Calculated properties

According to rVV10, C3H5NTe2 (P-1) has an E_form of 0.09 eV atom⁻¹. According to r2SCAN+SOC, Cu2ZnPbS2Se2 (Fmm2) has an average volume per atom of 22.2 Å³/atom.